DFT results

Q: What does the study of a defect (r2SCAN, along one configuration coordinate) give for tungsten on the protactinium site in Li3PaS4 (P2/c, no. 13)?
A: The full width at half-maximum (FWHM) of the defect-related PL band at room temperature is 0.41 eV and the defect Huang-Rhys factor S is 16.9.

Task: estimate the the study of a defect (r2SCAN+rVV10, along one configuration coordinate) result for bismuth on the selenium site in Mg2SeTe (R3m, no. 160).
Answer: full width at half-maximum (FWHM) of the defect-related PL band at room temperature 0.36 eV and defect Huang-Rhys factor S 15.6

Task: estimate the the study of a defect (r2SCAN, along one configuration coordinate) result for nitrogen on the oxygen site in monoclinic HfO2.
Answer: full width at half-maximum (FWHM) of the defect-related PL band at room temperature 0.62 eV and defect Huang-Rhys factor S 20.2

Q: What does the study of a defect (r2SCAN+rVV10, along one configuration coordinate) give for yttrium on the germanium site in Ge4Se9 (Pca2_1, no. 29)?
A: The full width at half-maximum (FWHM) of the defect-related PL band at room temperature is 0.23 eV and the defect Huang-Rhys factor S is 7.7.

Task: estimate the the study of a defect (r2SCAN+rVV10, along one configuration coordinate) result for Zr on As's site in As16S17 (P1).
Answer: full width at half-maximum (FWHM) of the defect-related PL band at room temperature 0.35 eV and defect Huang-Rhys factor S 26.8

Q: What does the study of a defect (r2SCAN, along one configuration coordinate) give for manganese on the vanadium site in t-LaO4V?
A: The full width at half-maximum (FWHM) of the defect-related PL band at room temperature is 0.67 eV and the defect Huang-Rhys factor S is 9.7.

Task: estimate the the study of a defect (r2SCAN+rVV10, along one configuration coordinate) result for boron on the carbon site in dry ice (CO2) (remark: relaxed again to a volume 8% smaller than its try's).
Answer: full width at half-maximum (FWHM) of the defect-related PL band at room temperature 0.43 eV and defect Huang-Rhys factor S 4.2

Task: estimate the the study of a defect (r2SCAN, along one configuration coordinate) result for Ni on Ga's site in Ag2Ga2SeS3 (C2).
Answer: full width at half-maximum (FWHM) of the defect-related PL band at room temperature 0.26 eV and defect Huang-Rhys factor S 7.8

Task: estimate the the study of a defect (r2SCAN, along one configuration coordinate) result for arsenic on the oxygen site in Al2CaO4 (P2_1/c, no. 14).
Answer: full width at half-maximum (FWHM) of the defect-related PL band at room temperature 0.67 eV and defect Huang-Rhys factor S 16.4

Q: What does the study of a defect (r2SCAN, along one configuration coordinate) give for germanium on the nitrogen site in zinc-blende BN?
A: The full width at half-maximum (FWHM) of the defect-related PL band at room temperature is 0.66 eV and the defect Huang-Rhys factor S is 4.6.

Task: estimate the the study of a defect (r2SCAN+rVV10, along one configuration coordinate) result for iron on the vanadium site in O5V2 (C2/m, no. 12).
Answer: full width at half-maximum (FWHM) of the defect-related PL band at room temperature 0.60 eV and defect Huang-Rhys factor S 10.9

Q: What does the study of a defect (r2SCAN, along one configuration coordinate) give for tungsten on the niobium site in LiNb3O8 (P2_1/c, no. 14)?
A: The full width at half-maximum (FWHM) of the defect-related PL band at room temperature is 0.65 eV and the defect Huang-Rhys factor S is 9.6.